compound, case, theory, remark, result
clean silicon (001) surface with a 2×1 reconstruction, "reaction GeH4(g) → GeH3* + H* (dissociative adsorption) at the two atoms of one dimer (bare Si and bare Si), 2.36 nm² slab cell", rev-vdW-DF2//r2SCAN+rVV10, not checked against measurements, reactant adsorption energy (negative if bound) -0.40 eV; energy change on going from the separated reactants to the product -2.13 eV
OH-terminated amorphous SiO2 (4.1 OH/nm²), "reaction O-H* + SiMe3(OMe) → O-SiMe3* + MeOH (first ligand exchange), 1.45 nm² slab cell", ωB97M-V//r2SCAN+rVV10 with a CCSD(T) cluster correction, not checked against measurements; one patch of a glass that a learned potential made, "reactant adsorption energy (negative if bound) -1.09 eV; energy change on going from the separated reactants to the separated products -0.51 eV; energy of reaction from isolated reactants to adsorbed products, before any product desorbs -0.88 eV; desorption energy of the volatile product 0.37 eV"
"stepped Si(001)-(2×1) with rebonded SB steps, H-terminated except at the reaction site", "reaction SiH4(g) → SiH3* + H* (dissociative adsorption) at two neighbouring rebonded atoms at a step's foot (bare Ge and bare Ge), 4.73 nm² slab cell", r2SCAN+rVV10, not checked against measurements, reactant adsorption energy (negative if bound) -0.27 eV; energy change on going from the separated reactants to the product -1.97 eV